Computed values

* Mo₇Co₆ [R3̄m, #166]: r2SCAN+rVV10 density of electronic states g(E) within roughly 0.4 eV on either side of the Fermi level 0.961 states/eV per atom
* Pd₁₀CdGaAs₂ [Pmmm, #47]: DFT (PBEsol) density of electronic states g(E) within roughly 0.4 eV on either side of the Fermi level 0.335 states/eV per atom
* Mo₄Cr₃WMn₄Al₄ [P4̄3m, #215]: r2SCAN meta-GGA (remark: doubtful) density of electronic states g(E) within roughly 0.4 eV on either side of the Fermi level 0.657 states/eV per atom, degree of spin polarisation around E_F 28.08 %, largest local magnetic moment (spin contribution) 3.385 Bohr magnetons
* CoPtSe₄ [P2/c, #13]: rVV10 density of electronic states g(E) within roughly 0.4 eV on either side of the Fermi level 0.484 states/eV per atom, energy difference ΔE with respect to the P2/m ordered configuration -1.359 meV per atom
* molybdenum [I4/mmm, #139]: PBEsol+SOC density of electronic states g(E) within roughly 0.4 eV on either side of the Fermi level 0.959 states/eV per atom
* Sr₄In₂Ag₆Sn₃Ge₅ [Fmm2, #42]: r2SCAN meta-GGA density of electronic states g(E) within roughly 0.4 eV on either side of the Fermi level 0.259 states/eV per atom
* SrCd₂YTe₄ [Imma, #74], Imma ordered phase, 62% dissimilar pairs: DFT (PBEsol) density of electronic states g(E) within roughly 0.4 eV on either side of the Fermi level 0.399 states/eV per atom, frequency of the highest optical mode at Γ in the computed cell 161.9 cm^-1, energy difference ΔE with respect to the P2/m ordered configuration -15.38 meV per atom
* W₂TiMoS₈ [Pmm2, #25]: DFT-LDA density of electronic states g(E) within roughly 0.4 eV on either side of the Fermi level 0.295 states/eV per atom
* Mn₅Co₆Si [Immm, #71], +1.5% biaxial strain parallel to (001): r2SCAN meta-GGA density of electronic states g(E) within roughly 0.4 eV on either side of the Fermi level 0.578 states/eV per atom, degree of spin polarisation around E_F 71.14 %, largest local magnetic moment (spin contribution) 3.130 Bohr magnetons
* Ta₈Nb₂MoW [I4/mmm, #139]: rVV10 density of electronic states g(E) within roughly 0.4 eV on either side of the Fermi level 1.154 states/eV per atom
* Pb₃VN₃ [Cmcm, #63]: DFT (PBEsol) density of electronic states g(E) within roughly 0.4 eV on either side of the Fermi level 0.327 states/eV per atom
* Ta₂CrSi₂C₅ [P3m1, #156]: DFT (PBEsol) (remark: doubtful) density of electronic states g(E) within roughly 0.4 eV on either side of the Fermi level 0.330 states/eV per atom, degree of spin polarisation around E_F 1.03 %, largest local magnetic moment (spin contribution) 1.933 Bohr magnetons
* CdHg₃Ge₂Si₂P₈ [C2, #5]: vdW-DF-cx density of electronic states g(E) within roughly 0.4 eV on either side of the Fermi level 0.196 states/eV per atom
* Zn₂SbTi₃O₈ [R3̄m, #166], -1% biaxial strain parallel to (101̄0): HSE12+SOC density of electronic states g(E) within roughly 0.4 eV on either side of the Fermi level 0.151 states/eV per atom
* PuGe [Pnma, #62]: r2SCAN-L density of electronic states g(E) within roughly 0.4 eV on either side of the Fermi level 1.740 states/eV per atom, degree of spin polarisation around E_F 78.43 %, largest local magnetic moment (spin contribution) 5.399 Bohr magnetons
* Au₂Sn₃Pb [Pn3̄m, #224]: r2SCAN meta-GGA (remark: doubtful) density of electronic states g(E) within roughly 0.4 eV on either side of the Fermi level 0.545 states/eV per atom